{"formula": "ordered Hf0.5Zr0.5O2", "sg": "Pc", "case": "(Va_O–Va_O) defect complex, polar orthorhombic phase, Hf and Zr in alternate (001) planes, charge -1, spin 1/2, on the O site with 2 Hf and 2 Zr at a mean 2.19 Å and the O site with 2 Hf and 2 Zr at a mean 2.19 Å, about C1 symmetry, nucleus: Zr with 6 O at 2.07 to 2.24 Å, 3.4 Å from the atom with the most spin", "xc": "DD-PBE0 on HSE06 geometries", "remark": "not checked against measurements; this charge is never the stable one", "⁹¹Zr nuclear quadrupole coupling constant (NQCC) [MHz]": -34.9}
{"formula": "gaseous Zr(OtBu)", "case": "name: (tert-butoxo)zirconium", "xc": "PBE0-D3(BJ)//ωB97X-D3(BJ)", "electronic energy of the quartet relative to the doublet [eV]": 0.09}
{"formula": "amorphous phosphosilicate with a 1:8 phosphorus-to-silicon atom ratio (represented by Si32P4O74)", "case": "reaction P-O + NH3 → P-NH2 + H-O of one molecule with one P-O bond, TS for a single representative bond with d(P–O) = 1.56 Å, ∠P–O–Si = 143°, attacked P bonded to 4 O, leaving O to 1 P + 1 Si", "xc": "r2SCAN+rVV10", "remark": "the glass is a bond-switching model; the highest of 2 saddles; the H passes by way of another atom; a higher saddle may lie on the way", "Bader charge on P at the site of attack [e]": 3.67, "net atomic charge of the leaving O from Bader analysis [e]": -1.58, "Bader charge on the N atom of the molecule [e]": -1.41, "transferred-H Bader charge [e]": 0.58}
{"formula": "a-In–Ga–Zn–O with cation ratio In:Ga:Zn = 3:1:1", "case": "In atom (bonded to 5 O at 2.03 to 2.30 Å), sample 4, generated by quenching, no defect introduced", "xc": "r2SCAN with semicore states", "remark": "such values missed their lab check, which had only other elements; a learned potential made the glass", "C_Q (e²qQ/h) of ¹¹⁵In [MHz]": -216}